Simulation summary

Crystal & System & Functional & Remark & log10 of the reactive sticking coefficient at 300 °C, neglecting site blocking by the layer \\
\hline
the reaction chd* → cyclo[CH2CHCHCHCHCH]* + H* on Ru(0001) precovered with 0.6 cymene per nm² & 1.59 nm² cell, chd: 1,3-cyclohexadiene, cymene: p-cymene & harmonic transition-state theory on rev-vdW-DF2 & this method missed its lab check on clean surfaces' barriers; any barrier to entering the layer is left out; may be too fast, as any rise to the separated fragments isn't counted & 0.0 \\
reaction MoCp2Cl2* → Mo(cyclo[CCHCHCHCH])CpCl2* + H* on Mo(110) precovered with 11.4 O per nm² & surface cell area 1.75 nm² & harmonic transition-state theory on RPBE//rev-vdW-DF2 & the layer has a lower arrangement that the search missed; the layer rearranges into a higher form than its reference, and a lower one may exist; any barrier to entering the layer is left out; may be too fast, as any rise to the separated fragments isn't counted & -13.8 \\
the reaction O2* → 2 O* on Rh(211) precovered with 5.6 Cl per nm² & 1.07 nm² cell & harmonic transition-state theory on optB88-vdW//rev-vdW-DF2 & the same calculation in rev-vdW-DF2 missed its lab check on clean surfaces' barriers; any barrier to entering the layer is left out; the saddle is mainly another motion than the bond's breaking & 0.0 \\
decomposition of NH3* to NH2* + H* over Ir(111) in the presence of coadsorbed cyclopentadienyl (Cp) at 1.9 nm⁻² & surface cell area 1.61 nm² & harmonic transition-state theory on rev-vdW-DF2 & this method missed its lab check on clean surfaces' barriers; the layer has a lower arrangement that the search missed; any barrier to entering the layer is left out & -3.7 \\
WO2Cl2(ads) → WOCl2(ads) + O(ads) on WSi2(112) (tetragonal, Si termination, I precoverage 5.6 nm⁻²) & surface cell area 1.24 nm² & harmonic transition-state theory on RPBE//rev-vdW-DF2 & the surface itself rearranges; counts from the reactant's rearranged layer; the top may be too high, as its layer is in a higher form than the reactant's; may include a further rebuilding of the surface; may be too fast, as any rise to the separated fragments isn't counted & -25.5 \\